| Formula | Case | Theory | Remark | Result |
|---|---|---|---|---|
| (110) NiAl with 6.5 Cl nm⁻² on its terrace | etch step *NiCl + *Cl → NiCl2(g) (the Ni is an adatom, and takes Cl from the terrace), 0.92 nm² cell | transition-state theory on RPBE//r2SCAN+rVV10 | not checked against measurements; the products lie above the transition state | log10[k(25 °C)/s⁻¹] for crossing the barrier 10.9; log10[k(250 °C)/s⁻¹] for crossing the barrier 11.6; log10[k(600 °C)/s⁻¹] for crossing the barrier 12.0 |
| α-cristobalite SiO2(101) with 4.9 single silanols per nm² | reaction O-H* + Ru(EtCp)(dmpd) → O-Ru(dmpd)* + EtCpH (first ligand exchange; dmpd = 2,4-dimethylpentadienyl), 1.63 nm² cell | transition-state theory on rev-vdW-DF2//r2SCAN+rVV10 | r2SCAN+rVV10 missed its lab check on barriers; the products lie above the transition state | log₁₀ of the first-order rate constant for reaction from the adsorbed state, in s⁻¹, at 100 °C -8.9; log₁₀ of the first-order rate constant for reaction from the adsorbed state, in s⁻¹, at 200 °C -4.3; log₁₀ of the first-order rate constant for reaction from the adsorbed state, in s⁻¹, at 300 °C -1.4; log₁₀ of the first-order rate constant for reaction from the adsorbed state, in s⁻¹, at 400 °C 0.7 |
| H-covered Ge(110) surface, apart from the reacting sites | reaction Br* + H* → HBr(g) (recombinative desorption) at two bonded surface atoms (Ge-Br and Sn-H), 1.36 nm² cell | transition-state theory on HSE06-D3(BJ)//r2SCAN+rVV10 with a ωB97M-V cluster correction | r2SCAN+rVV10 missed its lab check on barriers; the products lie above the transition state | lg(k/s⁻¹) at 300 °C -4.2; lg(k/s⁻¹) at 400 °C -1.6; lg(k/s⁻¹) at 500 °C 0.3 |
| β-phase Si$_{3}$N$_{4}$(0001) with surface group densities of 6.0 nm⁻² (NH$_{2}$) and 6.0 nm⁻² (NH) | reaction N-Ti(NMe2)3* + NH3 → N-Ti(NH2)(NMe2)2* + HNMe2 (co-reactant's ligand exchange; following N-H* + Ti(NMe2)4 → N-Ti(NMe2)3* + HNMe2; the grafted Ti is bonded to one NH of the surface), 1.50 nm² cell | transition-state theory on ωB97M-V//r2SCAN+rVV10 with a CCSD(T) cluster correction | r2SCAN+rVV10 missed its lab check on barriers | log₁₀ of the first-order rate constant for reaction from the adsorbed state, in s⁻¹, at 300 °C 5.9; log₁₀ of the first-order rate constant for reaction from the adsorbed state, in s⁻¹, at 400 °C 7.0 |
| H-covered Si(110) surface, apart from the reacting sites | reaction PH2C(CH3)3(g) → PHC(CH3)3* + H* (dissociative adsorption) at two bonded surface atoms (bare Si and bare Si), 1.25 nm² cell | transition-state theory on RPBE//r2SCAN+rVV10 | r2SCAN+rVV10 missed its lab check on barriers | log₁₀ of the first-order rate constant for reaction from the adsorbed state, in s⁻¹, at 400 °C 9.2; log₁₀ of the first-order rate constant for reaction from the adsorbed state, in s⁻¹, at 600 °C 10.1; log₁₀ of the first-order rate constant for reaction from the adsorbed state, in s⁻¹, at 800 °C 10.7; log₁₀ of the first-order rate constant for reaction from the adsorbed state, in s⁻¹, at 1000 °C 11.1 |
| bare anatase TiO2(101) | ligand transfer O* + NbF5 → O-NbF4* + F*, which hands F to a top Ti atom (originally bonded to 5 O), 1.55 nm² cell | transition-state theory on r2SCAN+rVV10 | not checked against measurements; a higher saddle may lie on the way | log10 of the first-order rate constant in s⁻¹ for reaction of the adsorbed reactant at 150 °C 7.4; log10 of the first-order rate constant in s⁻¹ for reaction of the adsorbed reactant at 250 °C 8.4; log10 of the first-order rate constant in s⁻¹ for reaction of the adsorbed reactant at 350 °C 9.0 |
| Cl-covered Si(001)-2×1, strained by −1.5% in its plane | reaction C (second layer) + Si (top layer) → C (top layer) + Si (second layer) (direct exchange between the top two layers; the two bonded atoms swap places directly, with no adatom or vacancy to help), 2.29 nm² cell | transition-state theory on RPBE//r2SCAN+rVV10 | not checked against measurements | lg(k/s⁻¹) at 400 °C -11.7; lg(k/s⁻¹) at 600 °C -5.9; lg(k/s⁻¹) at 800 °C -2.3; lg(k/s⁻¹) at 1000 °C 0.2 |
| otherwise H-covered Si(001)-2×1 | reaction AsH2C(CH3)3(g) → AsHC(CH3)3* + H* (dissociative adsorption; AsHC(CH3)3 goes to the Si atom and H to the Ge atom) at the two atoms of one dimer (bare Si and bare Ge), 2.36 nm² cell | transition-state theory on rev-vdW-DF2//r2SCAN+rVV10 | r2SCAN+rVV10 missed its lab check on barriers | log₁₀ of the first-order rate constant for reaction from the adsorbed state, in s⁻¹, at 400 °C 9.1; log₁₀ of the first-order rate constant for reaction from the adsorbed state, in s⁻¹, at 600 °C 10.0; log₁₀ of the first-order rate constant for reaction from the adsorbed state, in s⁻¹, at 800 °C 10.5; log₁₀ of the first-order rate constant for reaction from the adsorbed state, in s⁻¹, at 1000 °C 10.9 |
| clean Ge(001)-(2×1) apart from the reaction site | reaction H* + H* → H2(g) (recombinative desorption) at neighbouring atoms of two dimers in one row (Ge-H and Ge-H), 2.56 nm² cell | transition-state theory on HSE06-D3(BJ)//r2SCAN+rVV10 | r2SCAN+rVV10 missed its lab check on barriers | lg(k/s⁻¹) at 300 °C -0.1; lg(k/s⁻¹) at 400 °C 1.9; lg(k/s⁻¹) at 500 °C 3.4 |
| clean (110) surface of GaSb | reaction Sn (adatom) + Ga (top layer) → Sn (top layer) + Ga (adatom) (an adatom's exchange into the top layer), 1.58 nm² cell | transition-state theory on RPBE//r2SCAN+rVV10 | not checked against measurements | lg(k/s⁻¹) at 400 °C 5.6; lg(k/s⁻¹) at 550 °C 6.9; lg(k/s⁻¹) at 700 °C 7.8 |
| clean Ge(001)-2×1 | reaction Ga (adatom) + Ge (top layer) → Ga (top layer) + Ge (adatom) (an adatom's exchange into the top layer), 2.56 nm² cell | transition-state theory on r2SCAN+rVV10 | not checked against measurements | lg(k/s⁻¹) at 300 °C 5.3; lg(k/s⁻¹) at 400 °C 6.4; lg(k/s⁻¹) at 500 °C 7.3 |
| otherwise clean GaAs(110) | reaction C2H5* → H* + C2H4(g) (β-hydride elimination; the group's β H atom goes to a surface As atom that is bonded to its site) at two bonded surface atoms (Ga-C2H5 and bare As), 1.35 nm² cell | transition-state theory on r2SCAN+rVV10 | not checked against measurements | lg(k/s⁻¹) at 400 °C 2.7; lg(k/s⁻¹) at 550 °C 4.5; lg(k/s⁻¹) at 700 °C 5.8 |
| clean, fully strained Si$_{0.75}$Ge$_{0.25}$(001)-2×1, lattice-matched in plane to Si (strain −1.0%) | reaction GeH4(g) → GeH3* + H* (dissociative adsorption) at the two atoms of one dimer (bare Si and bare Si), 2.36 nm² cell | transition-state theory on r2SCAN+rVV10 | this method missed its lab check on barriers; one random arrangement of the alloy | log₁₀ of the first-order rate constant for reaction from the adsorbed state, in s⁻¹, at 800 °C 10.6; log₁₀ of the first-order rate constant for reaction from the adsorbed state, in s⁻¹, at 1000 °C 10.8 |
| H-covered GaN(0001), strained by −1.5% in its plane | reaction H* + H* → H2(g) (recombinative desorption) at two neighbouring top atoms (Ga-H and Ga-H), H on three top atoms in four, 1.02 nm² cell | transition-state theory on rev-vdW-DF2//r2SCAN+rVV10 | r2SCAN+rVV10 missed its lab check on barriers | lg(k/s⁻¹) at 700 °C 1.8; lg(k/s⁻¹) at 900 °C 4.0; lg(k/s⁻¹) at 1100 °C 5.5 |
| clean Si(001)-2x1 with its in-plane lattice constant changed by −3.0% | reaction As (adatom) + Si (top layer) → As (top layer) + Si (adatom) (an adatom's exchange into the top layer), 2.22 nm² cell | transition-state theory on RPBE//r2SCAN+rVV10 | not checked against measurements; a bare dimer is flat rather than buckled in some state | lg(k/s⁻¹) at 400 °C 5.6; lg(k/s⁻¹) at 600 °C 7.2; lg(k/s⁻¹) at 800 °C 8.3; lg(k/s⁻¹) at 1000 °C 9.0 |
| clean Si(001)-2×1, strained by −3.0% in its plane | reaction Sb (adatom) + Si (top layer) → Sb (top layer) + Si (adatom) (an adatom's exchange into the top layer), 2.22 nm² cell | transition-state theory on r2SCAN+rVV10 | not checked against measurements | lg(k/s⁻¹) at 400 °C 4.1; lg(k/s⁻¹) at 600 °C 6.2; lg(k/s⁻¹) at 800 °C 7.4; lg(k/s⁻¹) at 1000 °C 8.3 |